formula; space group; system; functional; remark; result; measured
Al6 Cu1 Ni1 Pt2 (112̄0) surface; P3m1; 6.2 Å thick layer; DFT-LDA; -; near-Fermi-level density of states (DOS, window half-width ≈ 0.2 eV) 0.405 states/eV per atom; -
Mg2Au4AgAl; R-3m; -; HSE06 hybrid DFT; -; near-Fermi-level density of states (DOS, window half-width ≈ 0.2 eV) 0.221 states/eV per atom; -
Ga3NAsSb; Imm2; (100) surface, 7.5 Å film; r2SCAN meta-GGA; -; near-Fermi-level density of states (DOS, window half-width ≈ 0.2 eV) 0.128 states/eV per atom; -
Mo1 Ta6 W5 (0 1 0) surface; Immm; 6.8 Å thick layer; HSE06 hybrid DFT; -; near-Fermi-level density of states (DOS, window half-width ≈ 0.2 eV) 0.725 states/eV per atom; -
Al2 C2 Ti3 W1 (112̄0) surface; P3m1; 7.5 Å thick layer; HSE03; -; near-Fermi-level density of states (DOS, window half-width ≈ 0.2 eV) 0.420 states/eV per atom; -
Pd1 Pt1 Se1 Te3; P3m1; -; rVV10; -; near-Fermi-level density of states (DOS, window half-width ≈ 0.2 eV) 0.531 states/eV per atom; -
Co3 Ni2 (112̄0) surface; R3̄m; 7.3 Å thick layer; DFT (PBEsol); -; "near-Fermi-level density of states (DOS, window half-width ≈ 0.2 eV) 1.224 states/eV per atom; spin polarization near E_F -69.31 %; largest local spin magnetic moment μ_spin 1.901 Bohr magnetons"; -
Al5 Fe1 (0 0 1) surface; Pmma; 6.9 Å thick layer; r2SCAN meta-GGA; -; near-Fermi-level density of states (DOS, window half-width ≈ 0.2 eV) 0.487 states/eV per atom; -
Cu2 P1 (1 1 1) surface; Fm3̄m; 12.5 Å thick layer; BLYP; -; near-Fermi-level density of states (DOS, window half-width ≈ 0.2 eV) 0.450 states/eV per atom; -
CaAu2Al; R-3m; -; SG4; -; "near-Fermi-level density of states (DOS, window half-width ≈ 0.2 eV) 0.455 states/eV per atom; Fermi-surface average of v_F 7.903 10⁵ m/s"; -
Ga1 Rh3; -; (111)-oriented film, thickness ≈ 13 Å, In substituted for the outermost Ga; rev-vdW-DF2; -; near-Fermi-level density of states (DOS, window half-width ≈ 0.2 eV) 1.241 states/eV per atom; -
Fe3 Ni2; Pmna; -; r2SCAN meta-GGA; -; "near-Fermi-level density of states (DOS, window half-width ≈ 0.2 eV) 0.664 states/eV per atom; spin polarization near E_F -60.56 %; largest local spin magnetic moment μ_spin 2.809 Bohr magnetons"; Fe0.6Ni0.4 (alloy, Fm-3m): ordered moment = 2.44 μB (polycrystal, for Fe, 298 K, disordered, neutron scattering)
BaCa2Au2; Cmc21; -; WC; doubtful; near-Fermi-level density of states (DOS, window half-width ≈ 0.2 eV) 0.701 states/eV per atom; -
Mn2Ga5; -; (100) film, about 9 Å thick; HSE06 hybrid DFT; -; "near-Fermi-level density of states (DOS, window half-width ≈ 0.2 eV) 0.346 states/eV per atom; spin polarization near E_F -16.36 %; largest local spin magnetic moment μ_spin 3.887 Bohr magnetons"; -
Ge1 Ir1 Zn2; -; (0001)-oriented film, around 8 Å in thickness, indices relative to the ordered structure's axes, outermost Zn exchanged for Cu; TASK; -; near-Fermi-level density of states (DOS, window half-width ≈ 0.2 eV) 0.425 states/eV per atom; -
Pt1 Rh3 (0001) surface; P6₃/mmc; 8.8 Å thick layer; DFT-LDA; -; near-Fermi-level density of states (DOS, window half-width ≈ 0.2 eV) 2.105 states/eV per atom; -
Sr3Mg2Au3Sn; Amm2; (010) surface, 6.7 Å film; r2SCAN meta-GGA; -; near-Fermi-level density of states (DOS, window half-width ≈ 0.2 eV) 0.558 states/eV per atom; -
WPd4; I4/m; (001) surface, 3.8 Å film; HISS+SOC; -; near-Fermi-level density of states (DOS, window half-width ≈ 0.2 eV) 0.785 states/eV per atom; -
MgSn2; C2/m; (110) surface, 6.1 Å film; DFT (PBEsol); -; near-Fermi-level density of states (DOS, window half-width ≈ 0.2 eV) 0.337 states/eV per atom; -
Pd7 Si2 Y1 (1 0 0) surface; I4/mmm; 6.0 Å thick layer; r2SCAN meta-GGA; -; near-Fermi-level density of states (DOS, window half-width ≈ 0.2 eV) 0.370 states/eV per atom; -
Au1 Ca1 Ga1 (1 0 0) surface; Imm2; 9.0 Å thick layer; rMS-RPBEl; -; near-Fermi-level density of states (DOS, window half-width ≈ 0.2 eV) 0.504 states/eV per atom; -
Au1 Cu3 (1 1 0) surface; Pmmm; 8.6 Å thick layer; DFT (PBEsol); -; near-Fermi-level density of states (DOS, window half-width ≈ 0.2 eV) 0.315 states/eV per atom; -
As1 Pd2 Te1 (112̄0) surface; P6̄m2; 7.9 Å thick layer; r²SCAN+SOC; -; near-Fermi-level density of states (DOS, window half-width ≈ 0.2 eV) 0.479 states/eV per atom; -
Ca1 Rh1 Sn2 (0 0 1) surface; Cmcm; 14.9 Å thick layer; r2SCAN meta-GGA; doubtful; near-Fermi-level density of states (DOS, window half-width ≈ 0.2 eV) 0.413 states/eV per atom; -
Hf2ZrMo3N6; P-62m; (10-10) surface, 8.8 Å film; HSE06 hybrid DFT; -; near-Fermi-level density of states (DOS, window half-width ≈ 0.2 eV) 0.268 states/eV per atom; -
Ge2 Ir2 La1; P4/nmm; -; HSE06 hybrid DFT; -; near-Fermi-level density of states (DOS, window half-width ≈ 0.2 eV) 0.458 states/eV per atom; -
Ni3 Pt1; R3̄m; -; DFT-LDA; -; "near-Fermi-level density of states (DOS, window half-width ≈ 0.2 eV) 1.711 states/eV per atom; Fermi-surface average of v_F 2.570 10⁵ m/s; spin polarization near E_F -76.95 %; largest local spin magnetic moment μ_spin 0.690 Bohr magnetons"; -
Cu1 Hf1 Sc1 (1 0 0) surface; P4/nmm; 7.8 Å thick layer; WC; -; near-Fermi-level density of states (DOS, window half-width ≈ 0.2 eV) 1.380 states/eV per atom; -
N1 V2 Zn1 (112̄0) surface; R3̄m; 8.6 Å thick layer; DFT (PBEsol); -; near-Fermi-level density of states (DOS, window half-width ≈ 0.2 eV) 0.743 states/eV per atom; -
C1 Co1 Zr1; P6̄2m; -; r²SCAN+rVV10; -; "near-Fermi-level density of states (DOS, window half-width ≈ 0.2 eV) 0.326 states/eV per atom; spin polarization near E_F -37.90 %; largest local spin magnetic moment μ_spin 1.224 Bohr magnetons"; -
Bi (101̄1) surface; P6₃/mmc; 7.7 Å thick layer; HSE06 hybrid DFT; doubtful; near-Fermi-level density of states (DOS, window half-width ≈ 0.2 eV) 0.467 states/eV per atom; -
Ag1 Au2 Mg2; P4/mbm; -; r2SCAN meta-GGA; -; near-Fermi-level density of states (DOS, window half-width ≈ 0.2 eV) 0.317 states/eV per atom; -